{"formula": "amorphous In-Ga-Zn oxide (In:Ga:Zn = 3:2:1)", "case": "In atom (bonded to 6 O; 2.68 Å from the defect) at interstitial H (charge -1; as a hydroxyl; nearest metals Ga at 2.3 Å, Zn at 2.6 Å, In at 2.7 Å, Ga at 2.7 Å and Ga at 3.0 Å)", "xc": "DFT-r2SCAN", "remark": "such values missed their lab check, which had only other elements; a learned potential made the glass; it may ionize in a larger cell; metals trap two of the electrons, and in HSE06 such forms are almost never as stable as charge +1", "C_Q(¹¹⁵In) [MHz]": 154, "EFG asymmetry parameter η": 0.85}
{"formula": "uncovered, distorted (100) face of TaN in its cubic phase", "case": "Cl atom (in ClSi; bonded to Si, and to Ta of the surface) of reacted SiCl2 (split into ClSi (on N and Ta) and Cl (on Ta)), θ = 0.65 nm⁻²", "xc": "r2SCAN ΔSCF on r2SCAN+rVV10 geometries", "remark": "not checked against measurements; the thin slab distorts; the surface is metastable, as it has a lower form; includes a rearrangement of the slab; the slab is probably too thin, so it may be 0.4 eV off; other products may be lower", "BE(Cl 2p3/2) + Φ(adsorbate-free surface) − BE(Cl 2p3/2, Cl bonded to Si in SiCl2 gas) [eV]": -3.34, "Cl 2p3/2 BE shift, initial-state part (adsorbate-free surface WF added, reference: Cl bonded to Si in gas-phase SiCl2) [eV]": -0.81, "Cl 2p3/2 BE shift due to final-state effects, referenced to Cl bound to Si in SiCl2 vapor (WF of the adsorbate-free surface added to the BE) [eV]": -2.53}
{"formula": "monoclinic ZrO2", "sg": "P21/c", "case": "F_{i}–N_{O}, q = -1, S = 1/2, 3-fold coordinated O site with a mean Zr–O distance of 2.09 Å, approximate C1 symmetry", "xc": "PBEsol on HSE06 geometries", "remark": "this charge is never the stable one", "combined contribution of all fluorine atoms to the net spin magnetisation [electrons]": 0.10, "combined contribution of all nitrogen atoms to the net spin magnetisation [electrons]": 0.72, "combined contribution of all oxygen atoms to the net spin magnetisation [electrons]": 0.17, "combined contribution of all zirconium atoms to the net spin magnetisation [electrons]": 0.02}
{"formula": "monoclinic HfO2", "sg": "P21/c", "case": "S on O's site next to interstitial Cu, charge +2, spin 1/2, on the O site with 3 Hf at a mean 2.08 Å, about C1 symmetry, nucleus: Hf with 7 O at 2.06 to 2.21 Å and 1 Cu at 2.61 Å, 2.61 Å from the atom with the most spin", "xc": "PBEsol on HSE06 geometries", "remark": "hardly checked against measurements for such a metal; the isotropic part lacks core polarization", "A_iso(¹⁷⁷Hf) [MHz]": -4.29, "dipolar ¹⁷⁷Hf hyperfine coupling constant T (A∥ = a_iso + 2T) [MHz]": -0.17}
{"formula": "InP (indium phosphide)", "case": "O_{P}–O_{P}, charge +1, spin 1/2, about Cs symmetry, nucleus: O with 3 In at 2.21 Å, part of the defect, 3.05 Å from the atom with the most spin", "xc": "DFT-HSE06", "remark": "this charge is never the stable one", "oxygen-17 hyperfine interaction tensor eigenvalue closest to zero [MHz]": -42.7, "intermediate-magnitude principal value of the ¹⁷O hyperfine tensor [MHz]": -42.8, "¹⁷O HFC principal value Aii (greatest in magnitude) [MHz]": -59.0, "core correction A1c to the ¹⁷O Fermi-contact hyperfine coupling [MHz]": 3.72}
{"formula": "Si(100)-(2×1):H,OH with one of each on every dimer and all OH along the same edge of the row", "case": "O atom (bonded to C and Ti; one of 4 alike) of intact adsorbed Ti(OMe)4, θ = 0.85 nm⁻²", "xc": "PBEsol ΔSCF on r2SCAN+rVV10 geometries", "remark": "not checked against measurements; the surface is metastable, as it has a lower form; at best metastable, as a reacted form is lower", "core-level O 1s binding-energy shift (relative to O bonded to C and Ti in gaseous Ti(OMe)4) [eV]": -1.25}
{"formula": "In–As oxidation by H2O2(aq) in InAs modeled as the In(OH)2(H2O)-AsH2 cluster", "case": "+1 explicit H2O, [etchant] = 1 M, multi-step oxidation mechanism", "xc": "r2SCAN-D4/SMD//B3LYP-D4", "remark": "this method missed its lab check; includes the metal's uptake of water; the metal may hold too few waters", "G_rel of the reactant complex (RC) at 25 °C, with the infinitely separated reactants set to zero [kJ mol⁻¹]": -14.4, "ΔG(TS1) relative to the separated reactants, As-O bond forming and O-O bond breaking, 25 °C [kJ mol⁻¹]": 58.9, "free energy of the first intermediate with respect to the isolated reactants, after oxidant splitting with the bond intact and no new non-aqua group on the metal, 25 °C [kJ mol⁻¹]": -256.3, "ΔG(separated reactants → transition state 2) for forming the In–O bond at 25 °C [kJ mol⁻¹]": -243.8, "Gibbs energy of the second intermediate relative to the separated reactants (with the bond whole and a new group other than water on the metal after the oxidant has split, 25 °C) [kJ/mol]": -247.9, "ΔG‡ for In-As bond cleavage via TS3 measured from the separated reactants at 25 °C [kJ mol⁻¹]": -244.1}
{"formula": "splitting of surface-bound N2H4 into 2 surface-bound NH2 fragments on ruthenium(0001) with a pre-existing fluorine coverage of 11.8 atoms per nm²", "case": "1.02 nm² of surface per periodic cell", "xc": "optB88-vdW//rev-vdW-DF2", "remark": "not checked against measurements", "reaction energy with each species adsorbed separately [eV]": 0.39}